Calculated properties

At the r²SCAN level, substitutional S on Ge site 4 (2 Ti and 3 Ge neighbors) in layer 1 of the a-Ti<sub>0.50</sub>Ge<sub>0.50</sub>/Ge interface (sample 3) shows a V<sub>doped</sub> − V<sub>undoped</sub> of -3.80 Å³, a residual ΔE after dopant removal of 0.0014 eV and a residual volume change after dopant removal (absolute value) of 0.20 Å³. At the PET-MAD (a learned potential) level, a Σ5(210) grain boundary in Mo with S for its tight atom shows a mean segregation energy ΔE<sub>seg</sub> per point defect of -1.91 eV, an interfacial energy of the grain boundary of 0.566 J/m² and an excess volume per unit grain boundary area of 0.852 angstrom. At the PET-MAD (a learned potential) level, Sb migrating at the Si(111)–SiO<sub>2</sub> boundary (path Si⁰→Si³⁺→O, model A, entry #30, r(Si–Si) = 2.39 Å, θ(Si–O–Si) = 136°) shows a formation energy referenced to the atom in crystalline Si of 2.59 eV and a final-state energy relative to the initial state of the hop of 1.04 eV. According to a tunnelling model on HSE06+SOC, the Ga-on-Si defect in atomic layer 3 (site 1, next to 4 Si atoms) of the Si/amorphous Ti<sub>0.50</sub>Si<sub>0.50</sub> junction, sample 17 has a log10 of the specific contact resistivity in Ω·cm² of -9.17. According to PET-MAD (a learned potential, grain ang: 20, relaxed ang: 16), a Σ3(112) grain boundary in Cu has an interfacial energy of the grain boundary of 0.647 J/m² and an excess volume per unit grain boundary area of 0.0812 angstrom. According to r2SCAN (VASP, relaxed), Si-site selenium within amorphous Ti<sub>0.50</sub>(Si,Ge)0.50 contacting Si<sub>0.5</sub>Ge<sub>0.5</sub> (site 6 of wide sample 10, neighbouring atoms: 4 Ti, 2 Si) has a segregation energy ΔE<sub>seg</sub> vs. bulk of -2.14 eV, an electron barrier height shift of 0.00678 eV and a V<sub>doped</sub> − V<sub>undoped</sub> of -2.18 Å³. At the CCSD(T) (PySCF, basis: jun-cc-pV(T+d)Z, threshold: 0.0001) level, the insertion of SnHCl into the H<sub>3</sub>Sn–NH<sub>2</sub> bond shows a BE of the complex of 101.07 kJ mol⁻¹, an energy barrier of the insertion reaction of -7.58 kJ mol⁻¹ and an overall reaction energy of -97.68 kJ mol⁻¹. At the RPA (VASP) level, O adsorbed on monolayer Pt on Ir(111) shows an E<sub>ad</sub> of O at 1/4 ML coverage of -0.782 eV. At the r2SCAN (our DFT code, relaxing) level, the B-segregated Σ5(210) boundary in Co (interstitial position 1) shows a mean segregation energy ΔE<sub>seg</sub> per point defect of -2.28 eV, an interfacial energy of the grain boundary of -1.18 J/m², an excess volume per unit grain boundary area of 0.418 angstrom and a resistance-area product of 0.6184 fΩ m². According to RPA (VASP), chemisorbed oxygen on Ti(0001) has an E<sub>ad</sub> of O at 1/4 ML coverage of -5.96 eV. At the kinetic Monte Carlo on the mean of r2SCAN and BEEF-vdW level, the monolayer Ru/Pt(111) surface with oxygen adsorbed from 30 L of O<sub>2</sub> at 400 K shows an O coverage of 0.71 ML. At the r2SCAN (VASP, four layers) level, O-covered Sc(0001) under a strain of -2% shows an E<sub>ad</sub> of O at 1/4 ML coverage of -6.65 eV, a change in work function at a coverage of 1/4 monolayer of -0.07 eV and a frequency of the oxygen vibration normal to the surface at 1/4 ML coverage of 311 cm⁻¹.